Calculated properties

compound	symmetry	case	functional	remark	result
2H-moly disulfide	-	Li_Mo, chemical potentials referenced to the elemental phases	hybrid DFT (HSE06)	a hybrid suits this metal reservoir poorly; not checked against measurements	formation energy with Fermi level in mid gap 4.50 eV; most stable charge with Fermi level in mid gap -1 e; formation energy with Fermi level at valence band top (charge 0) 5.10 eV; formation energy with Fermi level at valence band top (charge -1) 5.23 eV
gaseous Ru(OAc)⁺	-	triplet, cation of: (acetato)ruthenium	ωB97X-D3(BJ)	-	zero-point energy 1.402 eV; lowest harmonic wavenumber 48 cm-1; highest harmonic wavenumber 3201 cm-1
AuAl2	Fm-3m	interstitial Cl, under 1 bar of Cl2, if no compound forms	PBEsol on rescaled r2SCAN geometries	not checked against measurements	log10 of the solubility in Cl atoms per host atom (100 °C) -33.3; log10 of the solubility in Cl atoms per host atom (400 °C) -19.9; log10 of the solubility in Cl atoms per host atom (800 °C) -13.6
gaseous SiH3Cl	-	10 Pa in 100 Pa N2	unimolecular rate theory on ωB97M-V//PBE0-D3(BJ)	this method missed its lab check on main-group rates	log10 of the total one-step unimolecular decomposition rate in s⁻¹ (100 °C) -23.8; log10 of the total one-step unimolecular decomposition rate in s⁻¹ (200 °C) -16.1; log10 of the total one-step unimolecular decomposition rate in s⁻¹ (300 °C) -11.2; log10 of the total one-step unimolecular decomposition rate in s⁻¹ (400 °C) -7.7; temperature at which the total one-step unimolecular decomposition rate reaches 0.01 s⁻¹ 690 °C
fcc Rh(111)/Rh(111) interface with 3.6 × 10¹⁴ Cl atoms/cm² between the two sides	-	stack order bottom → top, close-packed atomic rows parallel, both electrodes aligned	DFT (r2SCAN)	this method missed its lab check; an idealized interface; it has moments that may be an artifact	work of separation (at the weakest cut) 2.51 J/m²
monoclinic (P21/c) HfO2 with uncompensated vacancies on 1.56% of the O sites	-	clamped to the polar phase's (001) plane at 0% biaxial strain, in its own lowest orientation, Hf32O63 cell	DFT (r2SCAN)	not checked against measurements	mean static permittivity (at fixed strain) 17.7; static permittivity normal to the film (at fixed strain, with its long axis along the film's normal and its twofold axis in the film's plane) 14.8; mean optical permittivity 4.72; lowest principal static permittivity (at fixed strain) 14.5; middle principal static permittivity (at fixed strain) 19.0; highest principal static permittivity (at fixed strain) 19.7
alpha-cristobalite SiO2 (101) surface carrying 4.9 × 10¹⁴ single silanols/cm²	-	band of the Hf-N stretch of N bonded to two C and Hf (mixed with the rock of CH3 bonded to N; one mode per cell) at the reacting site after the step O-H* + HfCp(NMe2)3 → O-Hf(C5H5)(NMe2)2* + HNMe2, in-plane cell area of 1.6 nm²	rev-vdW-DF2	such values missed their lab check in r2SCAN+rVV10; the product may have lower forms	harmonic wavenumber 532 cm-1
Rh2Sb	Pnma, orthorhombic	at the r2SCAN equilibrium geometry, lattice constants ordered b < a < c	r2SCAN + spin-orbit coupling	-	product ρλ of resistivity and mean free path (constant mean free path, along a) 29.4 ×10⁻¹⁶ Ω m²; product ρλ of resistivity and mean free path (constant mean free path, along b) 22.2 ×10⁻¹⁶ Ω m²; product ρλ of resistivity and mean free path (constant mean free path, along c) 18.4 ×10⁻¹⁶ Ω m²; product ρλ of resistivity and mean free path (constant mean free path, from the conductivity's mean over directions) 22.5 ×10⁻¹⁶ Ω m²
Al2O3 (aluminum(III) oxide)	-	knocked-on oxygen atom, corundum-type, single 42.8 eV recoil event in a cell of 190 atoms at 0 K, primary knock-on atom bonded to 4 Al, launched ~3° off [11-20] and 24° off the vector to a bonded neighbour, aimed to miss the O atom 4.8 Å ahead by 0.2 Å	r2SCAN molecular dynamics	-	potential energy over the perfect crystal's (at 28.74 fs) 26.38 eV; potential energy over the perfect crystal's (at 42.77 fs) 30.37 eV; potential energy over the perfect crystal's (at 61.84 fs) 28.66 eV; potential energy over the perfect crystal's (at 94.38 fs) 25.77 eV; potential energy over the perfect crystal's (at 138.94 fs) 24.19 eV; potential energy over the perfect crystal's (at 210.92 fs) 21.74 eV
SrHg	Pm-3m	r2SCAN structure	DFT (PBEsol)	-	product ρλ of resistivity and mean free path (constant mean free path) 14.6 ×10⁻¹⁶ Ω m²
reaction C2* → 2 C* on Si-terminated HfSi(210) (axes b < c < a)	-	-	optB88-vdW//rev-vdW-DF2	the same calculation in rev-vdW-DF2 missed its lab check; the saddle has no imaginary mode on a rigid slab; the surface itself rearranges	activation barrier from the adsorbed reactant 1.54 eV
Cu(acac)2 adsorbed on Al-terminated θ-CuAl2(001)	-	acac: acetylacetonate	rev-vdW-DF2	this method missed its lab check on binding energies; a bond is so stretched that an adsorbate may be little more than its pieces	harmonic free energy of adsorption at 10 Pa (200 °C) -2.92 eV; harmonic free energy of adsorption at 10 Pa (300 °C) -2.60 eV; harmonic free energy of adsorption at 10 Pa (400 °C) -2.29 eV
LuSi (lutetium monosilicide)	Cmcm, orthorhombic	substitutional Si (Si_Lu) in the off-centre configuration	r2SCAN + defect scattering theory	not checked against measurements	residual resistivity in the dilute limit (averaged over directions) 44.7 μΩ cm per at.%; residual resistivity in the dilute limit (along a) 73.2 μΩ cm per at.%; residual resistivity in the dilute limit (along b) 49.0 μΩ cm per at.%; residual resistivity in the dilute limit (along c) 11.8 μΩ cm per at.%
gas-phase reaction MoO2(Me-amd)2 + H2 → MoO2H(Me-amd) + HMe-amd	-	Me-amd: N,N'-dimethylacetamidinato	PBE0-D3(BJ)	-	magnitude of the transition state's imaginary frequency 732 cm-1; H-H distance in the transition state (breaking bond) 0.898 Å; Mo-N distance in the transition state (breaking bond) 2.963 Å; N-H distance in the transition state (forming bond) 1.455 Å; Mo-H distance in the transition state (forming bond) 1.991 Å
F replacing O in the TiN(001) / a-Ta2O5 / TiN(001) stack	-	2.0 Å from the outermost atomic plane of the electrode at interface 1, coordinated by 2 Ta and 1 Ti, 8.6×10¹³ cm⁻²	DFT (PBEsol)	one site in one model; includes another atom's leaving its site	number of Bader electrons that the electrode gains from the defect 0.38; Bader charge of the F atom -0.77 e
reaction Ru(acac)2(CO)2* → Ru(acac)(CO)2* + acac* on Al-terminated RuAl(100)	-	acac: acetylacetonate	rev-vdW-DF2	-	Ru-C distance in the transition state (breaking bond) 3.20 Å; magnitude of the transition state's imaginary frequency (rigid slab) 38 cm-1; net Bader charge on the adsorbate in the transition state -3.42 e; zero-point correction to the forward barrier -0.06 eV
Ni_2/ML-MoSe2 (ML = monolayer)	-	lowest-energy structure found, unreacted with the surface	rev-vdW-DF2	the same calculation in r2SCAN+rVV10 missed its lab check; rests on an intact structure that is metastable against reacting with the surface; the program warned about an electronic state	binding energy per atom against free atoms (positive if bound) 2.95 eV
the (50-52)[1-210] symmetric tilt grain boundary in hcp Ru	-	-	DFT (r2SCAN)	not checked against measurements	work of separation to the crystal's plain, relaxed faces 4.87 J/m²; work of cleaving the perfect crystal on the boundary's planes 6.56 J/m²
[Ir(OH)2(H2O)4]2+ = [Ir(OH)3(H2O)3]+ + H+ (aqueous)	-	-	ωB97M-V/SMD//B3LYP-D4 with 12 explicit outer waters	this method missed its lab check; the method's mean absolute error on like measurements is 1.6 log units	pKa at 25 °C 1.2; standard Gibbs energy of reaction at 25 °C 7.0 kJ/mol
Mg2Ir5B2As	P4/mbm, tetragonal	r2SCAN-relaxed structure	hybrid DFT (HSE06)	-	product ρλ of resistivity and mean free path (constant mean free path, along a) 33.2 ×10⁻¹⁶ Ω m²; product ρλ of resistivity and mean free path (constant mean free path, along c) 9.07 ×10⁻¹⁶ Ω m²; product ρλ of resistivity and mean free path (constant mean free path, from the conductivity's mean over directions) 17.6 ×10⁻¹⁶ Ω m²
adsorbed F atom on IrAl(110) with mixed Al–Ir termination	-	weakest-bound F at 9.8 atoms/nm² (5/cell), most stable site, others still adsorbed	rev-vdW-DF2	the layer reconstructs the surface, and other reconstructions may be lower	largest displacement of a host atom (in the cell, from all its F atoms together) 1.38 Å; strain energy of the host lattice (in the cell, from all its F atoms together) 2.62 eV
isolated slab with 6 metal-atom layers built from bulk ferroelectric Pca21 Hf0.5Zr0.5O2 in the (101) orientation	-	Ps along c, interleaved Hf and Zr atomic layers, each surface carrying 3 H2O and the positive one donating 1 H⁺ to the negative one, counts per 37 Å² cell	r2SCAN+rVV10	not checked against measurements	mean bond length of O bound to 3 cations (at the polarization's negative face) 2.13 Å; mean Bader charge of O bound to 3 cations (at the polarization's negative face) -1.32 e; mean bond length of OH bound to 1 cation (at the polarization's negative face) 2.20 Å; mean Bader charge of OH bound to 1 cation (at the polarization's negative face) -0.70 e; mean bond length of OH bound to 2 cations (at the polarization's negative face) 2.20 Å; mean Bader charge of OH bound to 2 cations (at the polarization's negative face) -0.71 e
a free-standing (111) film of 8 cation layers cut from polar orthorhombic (Pca21) HfO2	-	polar axis c, in-plane lattice relaxed, with areas as cut, bare	r2SCAN+rVV10	not checked against measurements	mean bond length of O bound to 2 cations (at the polarization's positive face) 2.01 Å; mean Bader charge of O bound to 2 cations (at the polarization's positive face) -1.29 e; mean bond length of O bound to 3 cations (at the polarization's positive face) 2.16 Å; mean Bader charge of O bound to 3 cations (at the polarization's positive face) -1.34 e; mean bond length of O bound to 4 cations (at the polarization's positive face) 2.17 Å; mean Bader charge of O bound to 4 cations (at the polarization's positive face) -1.34 e
electron-induced heterolysis HC3N → C2H⁺ + CN⁻ in the gas phase	-	parent molecule: cyanoacetylene	ωB97M-V//ωB97X-D3(BJ)	not checked against measurements	thermochemical threshold energy at 0 K 14.14 eV
aqueous [Cu(C3H3N2)2]⁻	-	linear, singlet, ligand bound by 2 ring N; ligand, in any protonation state: pyrazole	ωB97M-V/SMD//B3LYP-D4 with 12 explicit outer waters	-	total intrinsic atomic orbital charge on the outer waters -0.34 e
an extra Bi atom in organosilicate glass (SiCOH) with CH2 as a quarter of its bridges	-	charge 0, mean over cells' lowest sites	DFT (r2SCAN)	not checked against measurements; the glass is a bond-switching model	solution energy (against bulk Bi) 2.16 eV; solution energy (against a free Bi atom) -0.12 eV
a-InZnO (In:Zn = 5:1)	-	O atom (neighbours In at 2.03 Å (which has 5 O), In at 2.08 Å (6 O), In at 2.13 Å (6 O); H at 2.20 Å; 2.2 Å from the defect) at interstitial H (charge 0; as H on metal; nearest metals In at 2.0 Å, In at 2.1 Å, Zn at 3.1 Å, In at 3.2 Å and In at 3.5 Å)	LAK on r2SCAN geometries	a learned potential made the glass; the structure isn't a minimum in HSE06; this form is never the stable one in HSE06	isotropic ¹⁷O hyperfine coupling -55.0 MHz; principal ¹⁷O hyperfine value (smallest in size) -20.0 MHz; principal ¹⁷O hyperfine value (middle in size) -21.0 MHz; principal ¹⁷O hyperfine value (largest in size) -124 MHz
third intermediate in the aqueous cleavage of the Si-Ge bond of Si(OSiH3)2(GeH3)-GeH3 (a cluster model of SiGe under its native oxide) by F⁻	-	3 further explicit waters, etchant at 1 mol/L, associative path; at this point: with the bond broken and a new group on the center	ωB97M-V/SMD//B3LYP-D4	-	intrinsic atomic orbital charge on the central Si 1.56 e; intrinsic atomic orbital charge on the leaving Ge -0.38 e; Si-F Wiberg bond order (new bond) 0.48
AlP	F-43m	slip by 1/2[1-10] on (111), in the shuffle set	LDA on r2SCAN geometries	not checked against measurements	unstable stacking fault energy (relaxed only along the normal) 1197 mJ/m²
interstitial O in amorphous InGaZnO4	-	at a site where it rests at charge 0 as a peroxide ion, with O bonded to Ga at 1.86 Å, Ga at 2.25 Å, and O bonded to Zn at 1.92 Å, Fermi level at the conduction band minimum, against ½O2	DD-PBE0	a learned potential made the glass; not checked against measurements, and a related check on crystals missed; one site in one model; includes a lasting rearrangement of the glass	formation energy (charge 0) 1.03 eV; formation energy (charge -2) -2.33 eV
Si0.5Ge0.5(100)-(2×1), with one H on each dimer atom	-	etch step (*Ge)2(*GeH)SiH + Cl2(g) → (*Ge)2SiHCl + *GeHCl (Cl2 breaking the Si-Ge dimer bond), at a site where one Si atom starts bonded to H at 1.49, Ge at 2.38, Ge at 2.39, Ge at 2.44 Å, 1.22 nm² cell	transition-state theory on rev-vdW-DF2//r2SCAN+rVV10	r2SCAN+rVV10 missed its lab check on barriers; a lower path may exist; one random arrangement of the alloy	log10 of the rate of crossing the barrier in s⁻¹ (from the gas at 1 Torr, per free site, 25 °C) 3.2; log10 of the rate of crossing the barrier in s⁻¹ (from the gas at 1 Torr, per free site, 250 °C) 3.1; log10 of the rate of crossing the barrier in s⁻¹ (from the gas at 1 Torr, per free site, 600 °C) 3.2; log10 of the rate constant of crossing the barrier in s⁻¹ (from the adsorbed state, 25 °C) 9.3; log10 of the rate constant of crossing the barrier in s⁻¹ (from the adsorbed state, 250 °C) 10.7; log10 of the rate constant of crossing the barrier in s⁻¹ (from the adsorbed state, 600 °C) 11.4
beta-MoSi2	P6222	N on Si's site	DFT (r2SCAN)	may be far off, from a poor partition	Bader charge of the N atom (defect charge -1) -1.72 e; Bader charge of the N atom (defect charge -5) -2.28 e